GaAl4P5 (Imm2) by LAK -> hole effective mass (harmonic mean over directions) 0.363 m_0
ordered MoS₀.₂₅Se₁.₇₅ (Pm), (001)-plane biaxial strain: -0.75% by GFN1-xTB (tight binding) (remark: doubtful: it relaxed to a cell whose proportions differ from the given one's by over 8%) -> hole effective mass (harmonic mean over directions) 1.278 m_0, elastic strain energy 1.081 meV atom⁻¹, mean in-plane stress (negative in compression) -1.177 GPa